| Formula | Case | Functional | Remark | Result |
|---|---|---|---|---|
| hydrogen abstraction from N₂H₄* by acac*, yielding NH₂NH* and Hacac*, on Ru(10-15) | Hacac: acetylacetone (enol), acac: acetylacetonate | rev-vdW-DF2 | - | N-H distance in the transition state (breaking bond) 1.36 Å; O-H distance in the transition state (forming bond) 1.18 Å; magnitude of the transition state's imaginary frequency (rigid slab) 791 cm-1; net Bader charge on the adsorbate in the transition state -0.55 e; zero-point correction to the forward barrier -0.11 eV |
| the reaction N2H4* + F* → NH2NH* + HF* on W(110) | - | rev-vdW-DF2 | - | N-H distance in the transition state (breaking bond) 1.92 Å; H-F distance in the transition state (forming bond) 0.97 Å; magnitude of the transition state's imaginary frequency (rigid slab) 194 cm-1; net Bader charge on the adsorbate in the transition state -0.55 e; zero-point correction to the forward barrier -0.09 eV |
| formation of NH₂* and HBr* from NH₃* and Br* on the Si-terminated (021) surface of C49-TiSi₂ (lattice constants a < c < b) | - | rev-vdW-DF2 | - | N-H distance in the transition state (breaking bond) 1.62 Å; H-Br distance in the transition state (forming bond) 1.55 Å; magnitude of the transition state's imaginary frequency (rigid slab) 273 cm-1; net Bader charge on the adsorbate in the transition state -0.72 e; zero-point correction to the forward barrier -0.18 eV |
| the reaction NHN* → N2* + H* on Rh(211) | - | rev-vdW-DF2 | the barrier may be far too high, as the path may not begin at the reactant's lowest pose | N-H distance in the transition state (breaking bond) 1.21 Å; magnitude of the transition state's imaginary frequency (rigid slab) 656 cm-1; net Bader charge on the adsorbate in the transition state -0.39 e; zero-point correction to the forward barrier -0.21 eV |
| surface reaction NH₃_ads + Cl_ads → NH₂_ads + HCl_ads on Al-terminated θ-CuAl₂(001) | - | rev-vdW-DF2 | - | N-H distance in the transition state (breaking bond) 1.85 Å; H-Cl distance in the transition state (forming bond) 1.34 Å; magnitude of the transition state's imaginary frequency (rigid slab) 107 cm-1; net Bader charge on the adsorbate in the transition state -0.89 e; zero-point correction to the forward barrier -0.14 eV |
| H loss from adsorbed Mo(NH₃)F₆ to give Mo(NH₂)F₆* and H* on β-Mo₂N(001) with Mo/N termination | - | rev-vdW-DF2 | the barrier may be too low, as DFT didn't follow the whole path | N-H distance in the transition state (breaking bond) 1.49 Å; magnitude of the transition state's imaginary frequency (rigid slab) 696 cm-1; net Bader charge on the adsorbate in the transition state -1.35 e; zero-point correction to the forward barrier -0.13 eV |
| CH₂NH(ads) → CH₂N(ads) + H(ads) on the Mo(321) surface | - | rev-vdW-DF2 | - | N-H distance in the transition state (breaking bond) 1.42 Å; magnitude of the transition state's imaginary frequency (rigid slab) 1227 cm-1; net Bader charge on the adsorbate in the transition state -1.17 e; zero-point correction to the forward barrier -0.17 eV |
| dissociation of adsorbed NH into adsorbed H and N on the Ni-terminated δ-Ni₂Si(100) surface (lattice parameters b < a < c) | - | rev-vdW-DF2 | - | N-H distance in the transition state (breaking bond) 1.64 Å; magnitude of the transition state's imaginary frequency (rigid slab) 942 cm-1; net Bader charge on the adsorbate in the transition state -1.30 e; zero-point correction to the forward barrier -0.17 eV |
| surface step NH₂* + O* → NH* + OH* on the (111) face of platinum | - | rev-vdW-DF2 | - | N-H distance in the transition state (breaking bond) 1.31 Å; H-O distance in the transition state (forming bond) 1.21 Å; magnitude of the transition state's imaginary frequency (rigid slab) 1208 cm-1; net Bader charge on the adsorbate in the transition state -0.78 e; zero-point correction to the forward barrier -0.15 eV |
| decomposition of the NH adsorbate to H and N adatoms on aluminum-terminated RuAl(100) | - | rev-vdW-DF2 | - | N-H distance in the transition state (breaking bond) 1.46 Å; magnitude of the transition state's imaginary frequency (rigid slab) 1070 cm-1; net Bader charge on the adsorbate in the transition state -1.75 e; zero-point correction to the forward barrier -0.15 eV |
| the reaction CH3NH2* → CH3NH* + H* on Ni/Si-terminated NiSi(111) | - | rev-vdW-DF2 | - | N-H distance in the transition state (breaking bond) 1.52 Å; magnitude of the transition state's imaginary frequency (rigid slab) 1104 cm-1; net Bader charge on the adsorbate in the transition state -0.64 e; zero-point correction to the forward barrier -0.22 eV |
| *CNH → *CN + *H on the Hf/N-terminated HfN(100) facet | - | rev-vdW-DF2 | - | N-H distance in the transition state (breaking bond) 1.35 Å; magnitude of the transition state's imaginary frequency (rigid slab) 1009 cm-1; net Bader charge on the adsorbate in the transition state -1.00 e; zero-point correction to the forward barrier -0.18 eV |